Calculated properties

[r²SCAN] InCu2PSe4 (I-42m): theoretical density = 5.114 g/cm^3, average nearest-neighbor distance = 2.453 angstrom, length of lattice vector a = 5.726 angstrom, unit cell dimension c = 11.66 angstrom, average In-site bond length (4 nearest neighbors) = 2.629 angstrom
[r²SCAN] rhombohedral Ge2STe (R-3m): theoretical density = 5.506 g/cm^3, average nearest-neighbor distance = 2.821 angstrom, length of lattice vector a = 4.032 angstrom, unit cell dimension c = 39.20 angstrom, average Ge-site bond length (6 nearest neighbors) = 2.847 angstrom
[rVV10] monoclinic Pt4Te4SSe3 (Cm): theoretical density = 9.001 g/cm^3, average nearest-neighbor distance = 2.599 angstrom, length of lattice vector a = 13.65 angstrom, unit-cell edge length b = 7.888 angstrom, unit cell dimension c = 5.344 angstrom, average Pt-site bond length (6 nearest neighbors) = 2.653 angstrom
[GGA-PBEsol] FePdRhGe (F-43m): theoretical density = 10.34 g/cm^3, average nearest-neighbor distance = 2.602 angstrom, length of lattice vector a = 6.010 angstrom, average Pd-site bond length (8 nearest neighbors) = 2.602 angstrom
[r²SCAN] CaYSn2 (P4/mmm): theoretical density = 5.582 g/cm^3, average nearest-neighbor distance = 3.318 angstrom, length of lattice vector a = 4.992 angstrom, unit cell dimension c = 4.374 angstrom, average Ca-site bond length (12 nearest neighbors) = 3.389 angstrom
[r²SCAN] monoclinic barium tungsten oxide (P2_1/m): theoretical density = 7.165 g/cm^3, average nearest-neighbor distance = 1.980 angstrom, length of lattice vector a = 4.266 angstrom, unit-cell edge length b = 5.742 angstrom, unit cell dimension c = 7.554 angstrom, conventional-cell β = 105.2 degrees; vs observed: BaWO4 (tetragonal, I41/a): density 6.35 g/cm³
[r²SCAN] trigonal AgRu (P3m1): theoretical density = 11.26 g/cm^3, average nearest-neighbor distance = 2.677 angstrom, length of lattice vector a = 2.748 angstrom, unit cell dimension c = 14.13 angstrom, average Ag-site bond length (12 nearest neighbors) = 2.829 angstrom
[r²SCAN] tetragonal MnNb4 (I4/m): theoretical density = 8.565 g/cm^3, average nearest-neighbor distance = 2.706 angstrom, length of lattice vector a = 7.217 angstrom, unit cell dimension c = 3.176 angstrom, average Nb-site bond length (14 nearest neighbors) = 2.972 angstrom
[r²SCAN] Cu2GeSe3 (Cmc21): theoretical density = 5.605 g/cm^3, average nearest-neighbor distance = 2.382 angstrom, length of lattice vector a = 11.73 angstrom, unit-cell edge length b = 6.791 angstrom, unit cell dimension c = 6.498 angstrom, shortest interatomic distance involving Cu = 2.399 angstrom; vs observed: Cu2GeSe3 (ZnS type): density 5.65 g/cm³ (directly measured, not X-ray)
[r²SCAN] monoclinic SnMn2Se4 (P2/m): theoretical density = 5.595 g/cm^3, average nearest-neighbor distance = 2.706 angstrom, length of lattice vector a = 6.683 angstrom, unit-cell edge length b = 3.836 angstrom, unit cell dimension c = 6.683 angstrom, conventional-cell β = 109.4 degrees
[r²SCAN] tetragonal Cu2PtMg3 (P4/mmm): theoretical density = 7.150 g/cm^3, average nearest-neighbor distance = 2.705 angstrom, length of lattice vector a = 3.120 angstrom, unit cell dimension c = 9.425 angstrom, average Cu-site bond length (14 nearest neighbors) = 2.886 angstrom
[r²SCAN] rhombohedral AgBC4P3N (R3m): theoretical density = 1.833 g/cm^3, average nearest-neighbor distance = 1.532 angstrom, length of lattice vector a = 9.143 angstrom, average N nearest-neighbor distance = 1.152 angstrom, average P nearest-neighbor distance = 1.543 angstrom
[r²SCAN] tetragonal CuPt5Ag2 (I4/mmm): theoretical density = 17.05 g/cm^3, average nearest-neighbor distance = 2.766 angstrom, length of lattice vector a = 5.532 angstrom, unit cell dimension c = 7.989 angstrom, average Ag-site bond length (12 nearest neighbors) = 2.785 angstrom
[HSE] Ag2ScGaSSe3 (P1): theoretical density = 4.856 g/cm^3, average nearest-neighbor distance = 2.429 angstrom, length of lattice vector a = 5.960 angstrom, unit-cell edge length b = 5.965 angstrom, unit cell dimension c = 7.147 angstrom, avg. distance from Ga to its 4 NNs = 2.385 angstrom
[r²SCAN] rhombohedral NaCO3 (R-3c): theoretical density = 2.207 g/cm^3, average nearest-neighbor distance = 1.490 angstrom, length of lattice vector a = 4.986 angstrom, unit cell dimension c = 17.40 angstrom, average Na-site bond length (6 nearest neighbors) = 2.383 angstrom
[r²SCAN] cubic cobalt arsenic sulfide (P2_13): theoretical density = 6.412 g/cm^3, average nearest-neighbor distance = 2.287 angstrom, length of lattice vector a = 5.560 angstrom, average Co-site bond length (6 nearest neighbors) = 2.317 angstrom; vs observed: density 6330 kg/m³ (cobaltite), a = 5.56 Å (F0_1 (cobaltite/ullmannite group, listed as F1))
[r²SCAN] orthorhombic InPt2Sc (Cmcm): theoretical density = 13.07 g/cm^3, average nearest-neighbor distance = 2.797 angstrom, length of lattice vector a = 5.890 angstrom, unit-cell edge length b = 10.01 angstrom, unit cell dimension c = 4.741 angstrom, average Sc-site bond length (12 nearest neighbors) = 2.928 angstrom
[r²SCAN] triclinic GePb2Si2C4Sn (P1): theoretical density = 7.282 g/cm^3, average nearest-neighbor distance = 2.053 angstrom, length of lattice vector a = 5.115 angstrom, unit-cell edge length b = 6.049 angstrom, unit cell dimension c = 6.219 angstrom, avg. distance from Si to its 3 NNs = 1.922 angstrom
[r²SCAN+D3(BJ)] triclinic ScAsS4 (P-1): theoretical density = 3.033 g/cm^3, average nearest-neighbor distance = 2.228 angstrom, length of lattice vector a = 6.381 angstrom, unit-cell edge length b = 6.561 angstrom, unit cell dimension c = 6.642 angstrom, avg. distance from As to its 4 NNs = 2.170 angstrom
[r²SCAN] ilmenite-type zinc metatitanate (R-3): theoretical density = 5.199 g/cm^3, average nearest-neighbor distance = 1.901 angstrom, length of lattice vector a = 5.071 angstrom, unit cell dimension c = 13.88 angstrom, average Ti-site bond length (6 nearest neighbors) = 1.979 angstrom; vs observed: density 5.16 g/cm³, a = 5.08, c = 13.933 Å (ilmenite)
[r²SCAN] tetragonal Al2RhCu (P4/mmm): theoretical density = 6.976 g/cm^3, average nearest-neighbor distance = 2.573 angstrom, avg. distance from Rh to its 8 NNs = 2.573 angstrom, avg. distance from Cu to its 8 NNs = 2.573 angstrom
[r²SCAN] cubic HfZrBa2O6 (Fm-3m): theoretical density = 7.222 g/cm^3, average nearest-neighbor distance = 2.264 angstrom, length of lattice vector a = 8.382 angstrom, average Hf-site bond length (6 nearest neighbors) = 2.088 angstrom
[r²SCAN] tetragonal Pb2ZnCaAs4 (I-4): theoretical density = 5.627 g/cm^3, average nearest-neighbor distance = 2.600 angstrom, length of lattice vector a = 6.223 angstrom, unit cell dimension c = 12.49 angstrom, average Ca-site bond length (4 nearest neighbors) = 2.843 angstrom
[r²SCAN] orthorhombic GaIn2BSb4 (Pmm2): theoretical density = 5.734 g/cm^3, average nearest-neighbor distance = 2.535 angstrom, length of lattice vector a = 4.290 angstrom, unit-cell edge length b = 8.607 angstrom, unit cell dimension c = 6.254 angstrom, average distance from the Sb site to its first coordination shell = 2.553 angstrom